{"compound": "Ta7W", "space_group": "P-4m2", "method": "revTPSS", "remark": "doubtful: it includes the strain energy of another functional's geometry", "enthalpy of mixing ΔH_mix with respect to pure Pm3̄n tungsten and Pm3̄n tantalum [meV/atom]": 13.01}